{"compound": "rhombohedral NiCrF6", "space_group": "R-3", "system": "substitutional O impurity at the F site, 1/24 substitution", "method": "r2SCAN+rVV10", "computed widest gap in the density of states around EF [eV]": 0.764, "computed electronic gap between occupied and empty levels [eV]": 0.266}
{"compound": "rhombohedral Pd2Mo", "space_group": "R-3m", "system": "(0001)-oriented surface, film thickness 6.7 Å", "method": "MS-B86bl", "E_vac − EF [eV]": 4.01}
{"compound": "tetragonal Ni3CoTa4Ti8", "space_group": "I4/mmm", "method": "EAM (force field)", "remark": "doubtful: it relaxed to a cell whose proportions differ from the given one's by over 8%", "atomic volume [A^3/atom]": 16.1}
{"compound": "orthorhombic Rh2Mo", "space_group": "Pnma", "system": "(100)-oriented surface, film thickness 9.4 Å", "method": "PET-OMat-S (machine-learned potential)", "surface energy γ [J/m²]": 2.52}